Simulation summary

crystal & space group & case & theory & remark & result \\
\hline
orthorhombic hafnium(IV) oxide & Pca2$_1$ & C replacing Hf & r2SCAN with HSE06 band edges & further charges may be stable & zero phonon line (hole capture at charge -3) 4.76 eV; relaxation energy (hole capture at charge -3) 1.38 eV; mean phonon energy (hole capture at charge -3) 81 meV; classical barrier to nonradiative capture (hole capture at charge -3) 2.05 eV; emission peak if radiative (hole capture at charge -3) 3.37 eV; emission width at 300 K (hole capture at charge -3) 0.82 eV \\
monoclinic RbVO$_2$(SeO$_4$)·3H$_2$O (001) surface & P2$_1$ & O termination above H & DFT (r2SCAN) & - & outer atoms move out from slab middle (O) 0.04 Å \\
cubic La$_3$Au$_3$Bi$_4$ (110) surface & I$\bar{4}$3d & half a layer of Bi termination above LaAu, from the bulk band edges & r2SCAN+rVV10 & - & electron affinity 3.92 eV \\
tetragonal Ga$_2$SnTe (110) surface & I$\bar{4}$2d & half a layer of Ga$_2$SnTe termination above Ga$_2$SnTe and Ga$_2$SnTe & r2SCAN+rVV10 & - & surface energy 0.73 J/m² \\
monoclinic Ca$_2$AuSi$_2$ (20$\bar{1}$) surface & C2/m & Si termination above Ca & DFT (r2SCAN) & - & surface energy 0.79 J/m² \\
Ca2MgWO6 & P21/c & F on O's site, site 4e at 0.26 0.72 0.45, in the growth that favours it most & r2SCAN with HSE06 band edges & further charges may be stable & formation energy with Fermi level in mid gap -0.64 eV \\
cubic Ca$_{19}$In$_8$N$_7$ (100) surface & Fm$\bar{3}$m & Ca$_9$N$_5$ termination above 5 Ca & DFT (r2SCAN) & - & work function 2.75 eV \\
orthorhombic Hf$_3$NiSb$_7$ (100) surface & Pnma & Sb termination above Sb and Ni & DFT (r2SCAN) & - & work function 4.97 eV \\
elemental silicon-I & - & complex formed by F in an interstitial position and C in an interstitial position & DFT (r2SCAN) & - & transition level above valence band (0/-1) 0.51 eV \\
monoclinic ZrO2 & P21/c & interstitial F next to interstitial H & DFT (r2SCAN) & F_i–H_i can rearrange into a lower defect; the host may rearrange around F_i(0); F_i can rearrange into a lower defect & binding energy (positive if they attract) (F_i(0) + H_i(+1) → F_i–H_i(+1)) 0.31 eV \\
Ba2ZrTiO6 & Fm-3m & Al on Zr's site & r2SCAN with HSE06 band edges & - & transition level above valence band (+1/-1) 0.98 eV; transition level below conduction band (+1/-1) 2.88 eV \\
MgSnSb2 & I-42d & Sn vacancy & r2SCAN+rVV10 with HSE06 band edges & further charges may be stable & transition level above valence band (0/-2) 0.94 eV; transition level below conduction band (0/-2) 0.09 eV \\
rhombohedral Co$_2$Ir$_3$ (01$\bar{1}$2) surface & R$\bar{3}$m & Ir termination above Co, Ir and Co & DFT (r2SCAN) & - & moment within spheres of topmost atoms (Co) 2.10 μB \\
orthorhombic Cu$_2$SnO$_3$ (132) surface & Imm2 & Cu termination above SnO$_2$ and, on the other side, CuO termination above SnO$_2$ & DFT (r2SCAN) & - & mean surface energy 0.36 J/m²; mean tensile surface stress averaged over directions 0.9 N/m \\
CoSnF6 & R-3 & (10-14) surface, ending in half a plane of F over half a plane of F and CoSnF2 & r2SCAN+U & - & surface energy 0.74 J/m² \\
chalcopyrite CdSiAs2 & I-42d & interstitial As, in the growth that favours it most & r2SCAN with HSE06 band edges & - & formation energy with Fermi level in mid gap 2.77 eV \\